Computed values

According to r²SCAN+D3(BJ), monoclinic Hf<sub>2</sub>OZr (space group Cc, no. 9) (+0.5% biaxial strain in the (001) plane) has a density of states within about 0.2 eV of the Fermi energy of 0.303 states/eV per atom, a strain-induced change in total energy of 0.820 meV/atom and an avg. in-plane stress (+ = tension) of 1.476 GPa.
According to PBEsol, SnZn4O5 (space group Immm) has a density of states within about 0.2 eV of the Fermi energy of 0.064 states/eV per atom.